Calculated properties

Within r2SCAN+rVV10, BiSI (bismuth sulfoiodide) (space group P4/nmm) is found to have a magnetization M of 0.0 μ_B/atom.
Within r2SCAN, ReTc (space group Pmma) is found to have a magnetization M of 0.0 μ_B/atom.
YRu$_{2}$Si$_{2}$ (space group I4/mmm) was studied in PBEsol, where its magnetization M equals 0.0 μ_B/atom.
SnSb$_{4}$Te$_{7}$ (space group P$\bar{3}$m1) was studied in r2SCAN+rVV10, where its magnetization M equals 0.0 μ_B/atom.